Simulation summary

Ti6C2N (space group P42/mnm) by GGA-PBEsol => second-order elastic constant C33 409.0 GPa, second-order elastic constant C44 113.5 GPa, Poisson's ratio from the Hill-averaged bulk and shear moduli 0.253, longitudinal wave speed cL in a polycrystal 8.748 km/s, transverse acoustic velocity vT in polycrystalline form 5.030 km/s, Debye temperature from elastic wave velocities 715.4 K
SrPd2In(10-10) surface (space group P63/mmc), 11.9 Å thin film by HISS => electronic density of states near the Fermi level (within about 0.2 eV) 0.382 states/eV per atom
Ca3Ga4Si2 (space group C2/m) by GGA-PBEsol => electronic density of states near the Fermi level (within about 0.2 eV) 0.307 states/eV per atom, modulus of rigidity (Hill average) 43.99 GPa, Young's modulus E in the Hill approximation 105.5 GPa, Poisson's ratio from the Hill-averaged bulk and shear moduli 0.199, longitudinal wave speed cL in a polycrystal 5.451 km/s, transverse acoustic velocity vT in polycrystalline form 3.343 km/s
CsFeI3 (space group C2/m) by r²SCAN => formation energy per atom -1.10 eV atom⁻¹
Nb3Te2 (space group I4/mmm), Nb_Te (q = 0) defect, Te-rich environment, 25 atoms per supercell by vdW-DF3-opt1 (remark: doubtful: it includes the strain energy of another functional's geometry) => formation energy 3.09 eV
SiC (space group P3m1), W_Si defect (site 1 of 5), 1/20 substitution by DSH (remark: doubtful: the moment doesn't fit the electron count, so bands are partly filled on this k-mesh) => theoretical maximum gap around the Fermi energy 1.183 eV, theoretical energy gap between occupied and unoccupied states 0.000 eV, total magnetization of the cell 1 μB, largest atomic spin magnetic moment 0.838 μB [expt.: undoped SiC (phase not stated): band gap 3.23 eV (one of several polytypes)]
YRh2B2C(100) surface (space group I4/mmm), 7.5 Å thin film by HSEsol (remark: doubtful: it includes the strain energy of another functional's geometry) => surface energy 2.17 J m-2
WRh3 (space group P63/mmc), Ga_W defect, with 25% gallium by optB88-vdW => electronic density of states near the Fermi level (within about 0.4 eV) 0.774 states/eV per atom
YSc2ZrSb2(100) surface (space group I4mm), 4.2 Å thin film by HSE06 => theoretical VBM–CBM gap 0.00 eV
Eu2Zn4Si3Ge (space group Amm2) by HSE06 (remark: doubtful: it includes the strain energy of another functional's geometry) => formation energy per atom -0.35 eV atom⁻¹
Heusler TiCu2Al, Na_Cu defect, 1/16 substitution by LDA => electronic density of states near the Fermi level (within about 0.4 eV) 0.497 states/eV per atom
Na4SnSe4(001) surface (space group P-421c), 10.9 Å thin film by WC => ionization potential 5.68 eV
ordered InP0.5As0.5 (space group P4/mmm) by HSE06 => electronic density of states near the Fermi level (within about 0.2 eV) 0.469 states/eV per atom, average band velocity magnitude at EF 7.015 10⁵ m/s
Al6N5P (space group P31m), Ge_P defect, 1/6 substitution by GGA-PBEsol => total magnetization of the cell 1 μB, largest atomic spin magnetic moment 0.252 μB
V9Mo (space group C2/m) by MACE-MPA-0 (machine-learned potential) => incompressibility 192 GPa
Pd12In3Sb (space group P4/mmm), v_In (q = 0) defect (site 2 of 2), 32-atom cell, chemical potentials of the pure elements by PET-OMat-S (machine-learned potential) => formation energy 3.21 eV